Computed values

r²SCAN gives B at the coincidence interface of Mo(110) with bcc Ta(110) (one solute atom per 0.63 nm², matched at 9:8 surface cells, rotated by 19.5°, Ta strained by 1.1% and 1.1%) (remark: not checked against measurements; an idealized interface, with no sites tried inside the Ta; an atom of the conductor has entered the other material) a free-surface segregation energy from an interstitial site in bulk Mo (negative if bound) (solute on the Ta fracture surface) of -3.22 eV.
r²SCAN gives N at the Σ7 symmetric tilt grain boundary of bcc Mo with boundary plane (321) and tilt axis [-111] (one solute atom per 0.93 nm²) (remark: not checked against measurements) a free-surface segregation energy from an interstitial site in bulk Mo (negative if bound) (solute left where the cleavage finds it) of -2.18 eV.
r²SCAN gives carbon segregated at the Mo(110)∥N-terminated wz-AlN(000-1) coincidence interface (one solute atom per 0.84 nm², matched at 6:5 surface cells, rotated by 19.5°, AlN strained by 1.4% and -0.6%) (remark: not checked against measurements; an idealized interface, with no sites tried inside the AlN) a free-surface segregation energy from an interstitial site in bulk Mo (negative if bound) (solute on the Mo fracture surface) of -1.68 eV.
r²SCAN gives N at the Mo/SiO2 coincidence phase boundary, (110) plane of Mo against the O-terminated (0001) plane of α-quartz SiO2 (one solute atom per 1.19 nm², matched at 17:6 surface cells, rotated by 4.7°, SiO2 strained by -0.9% and -4.3%) (remark: not checked against measurements; an idealized interface, with no sites tried inside the SiO2; the partner has distorted; the conductor would break within itself first; the fracture surfaces are metastable; the bare oxygen-rich face may have a lower form) a free-surface segregation energy from an interstitial site in bulk Mo (negative if bound) (solute on the Mo fracture surface) of -3.05 eV.
r²SCAN gives N at the Mo(110)/β-Si3N4(0001) coincidence interface (one solute atom per 1.05 nm², matched at 15:2 surface cells, rotated by 19.5°, Si3N4 strained by 3.6% and 1.5%) (remark: not checked against measurements; an idealized interface, with no sites tried inside the Si3N4; the fracture surfaces are metastable) a free-surface segregation energy from an interstitial site in bulk Mo (negative if bound) (solute on the Mo fracture surface) of -2.64 eV.
r²SCAN gives O segregant at the Ti-terminated Mo(110)/TiN(111) coincidence interface (one solute atom per 0.98 nm², matched at 14:13 surface cells, rotated by 0.8°, TiN strained by 0.2% and -2.7%) (remark: not checked against measurements; an idealized interface, with no sites tried inside the TiN) a free-surface segregation energy from an interstitial site in bulk Mo (negative if bound) (solute on the TiN fracture surface) of -5.41 eV.
r²SCAN predicts that C segregant at the Al-terminated Mo(110)/α-Al2O3(0001) coincidence interface (one solute atom per 0.77 nm², matched at 11:4 surface cells, rotated by 7.1°, Al2O3 strained by 2.4% and -3.9%) (remark: not checked against measurements; an idealized interface, with no sites tried inside the Al2O3; the cell's two interfaces act on each other across the thin layer) has a free-surface segregation energy from an interstitial site in bulk Mo (negative if bound) (solute on the Mo fracture surface) of -1.80 eV.
r²SCAN gives N solute atom at a CSL interface of Mo(110) and Ru(0001) (one solute atom per 1.05 nm², matched at 15:16 surface cells, rotated by 24.7°, Ru strained by 3% and 0.9%) (remark: not checked against measurements; an idealized interface, with no sites tried inside the Ru) a free-surface segregation energy from an interstitial site in bulk Mo (negative if bound) (solute on the Ru fracture surface) of -2.05 eV.